crystal & functional & remark & ΔE_rxn (electronic) [eV] & reaction Gibbs energy at 200 °C with all gaseous species at partial pressures of 1 bar [eV] & reaction Gibbs energy at 300 °C with all gaseous species at partial pressures of 1 bar [eV] & reaction Gibbs energy at 400 °C with all gaseous species at partial pressures of 1 bar [eV] \\
\hline
reaction Cu(P(CH3)3)Cp(g) + 1/2 CH3CH(CH3)OH(g) → Cu(s) + CpH(g) + P(CH3)3(g) + 1/2 CH3C(CH3)O(g) & r2SCAN+rVV10//rev-vdW-DF2 & this method missed its lab check, putting depositions too far uphill & 0.11 & -0.66 & -0.80 & -0.93 \\
the reaction MoI4(g) + 10/3 SiH3N(CH3)2(g) → MoSi2(s) + 4/3 SiI3N(CH3)2(g) + 2 CH3NCH2(g) + 6 H2(g) & optB88-vdW//rev-vdW-DF2 & this method missed its lab check, putting depositions too far uphill & -0.28 & -3.30 & -3.83 & -4.36 \\